Calculated properties

| Compound | System | Functional | Remark | Result |
|---|---|---|---|---|
| substitutional N on the O site in amorphous In-Zn-O (In:Zn = 2:1) | arithmetic mean of 3 sites, each with 2 In and 2 Zn adjacent to the replaced O atom | HSE06 | a learned potential made the glass; not checked against measurements, and a related check on crystals missed | transition level (−/+) above Ev 1.44 eV |
| OH-terminated amorphous SiO2 (4.1 OH nm⁻²) | HfCl4 adsorbed on a full inhibitor layer of dichlorodimethylsilane (bound by SiMe2Cl2 + H* → SiC2H6Cl* + HCl; 2.8 per nm²), 1.45 nm² of surface per supercell | rev-vdW-DF2//r2SCAN+rVV10 | not checked against measurements; one patch of a glass that a learned potential made; the slab has a lower form | adsorption energy for molecular (undissociated) adsorption, negative if favourable -0.37 eV |
| Si2 adsorbate on Al3Ta(110), Al-terminated | - | rev-vdW-DF2 | this method missed its lab check | energy of formation from SiH4(g) and H2(g) 0.03 eV |
| InP (F-43m) with Sn on 6.25% of the In sites (1.2×10²¹ cm⁻³) | periodic array of neutral dopants, at the undoped r2SCAN+rVV10 lattice, no spin-orbit coupling | r²SCAN | the same calculation in HSE06 missed its lab check | ΔEBM (pristine host, rigid-band model, equal electron density) 1.125 eV; optical effective mass for the same electron doping modeled by a rigid Fermi-level shift in the undoped host 0.301 m₀; unscreened Drude plasma frequency of the pure host with equivalent rigid-band electron doping 2.37 eV |